HSE06 ΔSCF on r2SCAN+rVV10 geometries predicts that a surface Zr atom (bonded to 6 O and H; 1.3 Å below the adsorbate-free surface's top heavy atom) beside intact adsorbed SiH2Cl2 on hydroxylated monoclinic ZrO2(-111), with 4.5 bridging OH per nm² (coverage 0.75 per nm²) (remark: its lab check passed, but had no case like this; its calibration, in a metal, may not carry over; at best metastable, as a reacted form is lower; a bond of the surface opens; less sure for a transition metal in a compound) has a Zr 3d5/2 core ionization energy (relative to the vacuum level of the surface with no adsorbate, calibrated using one experimental peak) of 186.41 eV.